Computed values

| Compound | Case | Method | Remark | Result |
|---|---|---|---|---|
| amorphous SiOₓ with x = 1.75 (modelled as Si40O70) | reaction Si-Si + HBr → Si-Br + H-Si of one molecule with one Si-Si bond, at one 2.37 Å bond picked for a low transition state, with the attacked Si bonded to 3 O and 1 Si, and the leaving Si to 3 O and 1 Si at angles of 107°, 110° and 112° to the bond | r2SCAN on r2SCAN+rVV10 geometries | the same calculation in r2SCAN+rVV10 missed its lab check on reaction energies; the glass is a bond-switching model | reaction energy (from the free gas and the empty glass, negative if favourable) -0.60 eV |
| fragmentation of adsorbed Al(CH2CHCH2)(C2H5) into Al(CH2CHCH2) and C2H5 adspecies on Al-terminated NiAl(100) | - | optB88-vdW//rev-vdW-DF2 | this method puts whole depositions too far uphill | reaction energy (each species adsorbed separately) -0.16 eV |
| reaction NiCl2* + H* → NiCl* + HCl* on Ni-terminated δ-Ni2Si(100) (axes b < a < c) precovered with 11.5 H per nm² | cell cross-section 1.05 nm^2 | optB88-vdW//rev-vdW-DF2 | this method puts whole depositions too far uphill; an adsorbed state may be short-lived | reaction energy (each species adsorbed separately) -0.24 eV |
| a-BN with sp² hybridization | reaction B-N + H2S → B-SH + H-N of one molecule with one B-N bond, lowest located in a site search for this bond type | rev-vdW-DF2 on r2SCAN+rVV10 geometries | the same calculation in r2SCAN+rVV10 missed its lab check on reaction energies; the glass is a bond-switching model | reaction energy (from the free gas and the empty glass, negative if favourable) -2.01 eV |
| SiH3SiHSiH3–H bond-breaking step Si3H8* → SiH3SiHSiH3* + H* on Si-terminated TaSi2(10-12) with 3.9 N(CH3)2 nm⁻² preadsorbed | cell cross-section 1.53 nm^2 | RPBE//rev-vdW-DF2 | not checked against measurements; an adsorbed state may be short-lived; it may split as it lands; the surface itself rearranges; the layer rearranges into a higher form than its reference, and a lower one may exist | reaction energy (each species adsorbed separately) 0.42 eV |
| scission of surface-bound CH2CCHC into surface-bound CH2C and CHC on Ir(111) predosed with C to 3.9 atoms/nm² | cell cross-section 1.03 nm^2 | rev-vdW-DF2 | not checked against measurements; the layer rearranges into a higher form than its reference, and a lower one may exist; the search may have missed a lower arrangement of the layer | reaction energy (each species adsorbed separately) 0.62 eV |
| the reaction CH2CC* → CHCC* + H* on Al/Cu-terminated η2-CuAl(001) (axes b < c < a) | - | RPBE//rev-vdW-DF2 | not checked against measurements | reaction energy (each species adsorbed separately) 0.51 eV |
| NO* → N* + O* on the Si-terminated HfSi(210) surface (b < c < a setting) | - | RPBE//rev-vdW-DF2 | not checked against measurements | reaction energy (each species adsorbed separately) -2.92 eV |
| the reaction Al(C2H5)2(hfac)* → Al(C2H5)(hfac)* + C2H5* on Al/Cu-terminated θ-CuAl2(101) | hfac: hexafluoroacetylacetonate | r2SCAN+rVV10//rev-vdW-DF2 | this method puts whole depositions too far uphill | reaction energy (each species adsorbed separately) -0.52 eV |
| the reaction CH3CH2OH* → CH3CHOH* + H* on Mo(110) precovered with 4.5 N(CH3)2 per nm² | 1.12 nm² cell | RPBE//rev-vdW-DF2 | not checked against measurements; the layer rearranges into a higher form than its reference, and a lower one may exist | reaction energy (each species adsorbed separately) 0.65 eV |
| the reaction WCl5* + Si(CH3)3* → WCl4* + SiCl(CH3)3* on W(110) | - | rev-vdW-DF2 | this method puts whole depositions too far uphill | reaction energy (each species adsorbed separately) 0.65 eV |
| α-cristobalite SiO2(101) with 4.9 single silanols per nm² | reaction O-AlMeCl* + NH3 → O-AlMe(NH2)* + HCl (co-reactant's ligand exchange; following O-H* + AlMe2Cl → O-AlMeCl* + CH4; the grafted Al is bonded to one O and one OH of the surface), 1.63 nm² cell | rev-vdW-DF2//r2SCAN+rVV10 | not checked against measurements | reaction energy (from the separated reactants to the separated products, at the best site found) 0.75 eV |
| amorphous Y2Si2O7 network | reaction Si-O + HF → Si-F + H-O of one molecule with one Si-O bond, at one 1.57 Å bond between the attacked Si (bonded to 4 O) and the leaving O (bonded to 1 Si and 2 Y, at 125° and 140° to the bond), selected for its low transition state | rev-vdW-DF2 on r2SCAN+rVV10 geometries | the same calculation in r2SCAN+rVV10 missed its lab check on reaction energies; a learned potential made the glass; other bonds change too; the search is unsure in glasses with a metal; the attacked bond doesn't fully break | reaction energy (from the free gas and the empty glass, negative if favourable) -0.15 eV |
| hydroxyl-terminated α-Al2O3(0001), 15.3 bridging OH per nm² | reaction O-H* + (O)2HfCl2* → (O)3HfCl* + HCl (later ligand exchange; following O-H* + HfCl4 → O-HfCl3* + HCl and then O-H* + O-HfCl3* → (O)2HfCl2* + HCl; the grafted Hf is bonded to two O and one OH of the surface), periodic surface cell, 1.37 nm² | r2SCAN+rVV10 | not checked against measurements; may be largely strain | reaction energy (to the separated products) 2.42 eV; reaction energy (to the adsorbed products, before desorption) 2.00 eV; desorption energy of the gaseous product 0.42 eV |
| the reaction HCO* → CH* + O* on Si/Ti-terminated C54-TiSi2(131) (axes a < b < c) | - | r2SCAN+rVV10//rev-vdW-DF2 | not checked against measurements | reaction energy (each species adsorbed separately) -1.76 eV |
| surface dissociation step CH2N* + * → CH2* + N* on Co/Si-terminated CoSi2(110) | - | RPBE//rev-vdW-DF2 | not checked against measurements | reaction energy (each species adsorbed separately) -0.02 eV |
| amorphous Hf2Si2O5N2 network | reaction Hf-N + HCl → Hf-Cl + H-N of one molecule with one Hf-N bond, lowest located in a site search for this bond type | r2SCAN on r2SCAN+rVV10 geometries | the same calculation in r2SCAN+rVV10 missed its lab check on reaction energies; a learned potential made the glass; the search is unsure in glasses with a metal; the attacked bond doesn't fully break | reaction energy (from the free gas and the empty glass, negative if favourable) -1.10 eV |
| the reaction AlH3F* + ZrF3* → ZrHF3* + AlH2F* on Al-terminated D023-ZrAl3(110) | - | RPBE//rev-vdW-DF2 | this method puts whole depositions too far uphill | reaction energy (each species adsorbed separately) -0.71 eV |
| silicon-rich hydrogenated amorphous silicon nitride (SiN:H) with 13% H (modelled as Si52N56H16) | reaction Si-N + HCl → Si-Cl + H-N of one molecule with one Si-N bond, at one 1.75 Å bond picked as typical, with the attacked Si bonded to 1 H and 3 N, and the leaving N to 3 Si at angles of 108° and 133° to the bond | PBE0-D3(BJ) on r2SCAN+rVV10 geometries | the same calculation in r2SCAN+rVV10 missed its lab check on reaction energies; the glass is a bond-switching model | reaction energy (from the free gas and the empty glass, negative if favourable) -0.10 eV |
| reaction NiCp(NO)* + O* → Ni(NO)* + cyclo[CH(O)CHCHCHCH]* on Ni(111) | - | optB88-vdW//rev-vdW-DF2 | this method puts whole depositions too far uphill; a ligand is bound by another atom than usual | reaction energy (each species adsorbed separately) 1.04 eV |
| adsorbed SiH4 → adsorbed SiH3 + adsorbed H on Rh(111) bearing 2.5 Me-amd ligands per nm² | 1.57 nm² cell, Me-amd: N,N'-dimethylacetamidinate | r2SCAN+rVV10//rev-vdW-DF2 | not checked against measurements; it may split as it lands; a bond is so stretched that an adsorbate may be little more than its pieces; the slab's lower magnetic state isn't used | reaction energy (each species adsorbed separately) -3.16 eV |
| hydroxylated hexagonal La2O3(0001), with 10.0 OH per nm² | reaction O-H* + O-AlMe2* → (O)2AlMe* + CH4 (later ligand exchange; following O-H* + AlMe3 → O-AlMe2* + CH4; the grafted Al is bonded to one O and one OH of the surface), 1.20 nm² cell | HSE06-D3(BJ)//r2SCAN+rVV10 | not checked against measurements; may be largely strain; other bonds change too | reaction energy (to the separated products) 0.18 eV; reaction energy (to the adsorbed products, before desorption) -0.08 eV; desorption energy of the gaseous product 0.26 eV |
| Si(100)-(2×1), with one Cl on each dimer atom | etch step (*Si)2(*SiCl)SiCl → the surface without it + SiCl2(g) (SiCl2 leaving, with its neighbour's Cl; doped with P; P in place of a subsurface Si, two bonds from the site), 1.18 nm² cell | rev-vdW-DF2//r2SCAN+rVV10 | r2SCAN+rVV10 missed its lab check on desorption; a state is metallic, and so sensitive to the k-mesh; for the first to leave a perfect terrace; for very heavy doping, and the dopant's effect is uncertain by about 0.1 eV | reaction energy (to the separated products) 4.30 eV |
| otherwise clean Si0.5Ge0.5(001)-(2×1) strained to the Si lattice constant (−2.0%) | reaction SiHCl* → SiH* + Cl* (decomposition of an adsorbed fragment; the group's Cl moves to a surface Si atom that is two bonds from its site) bridging the two atoms of one dimer (Si and Si), periodic surface cell, 2.36 nm² | HSE06-D3(BJ)//r2SCAN+rVV10 | not checked against measurements; one random arrangement of the alloy | reaction energy 0.10 eV |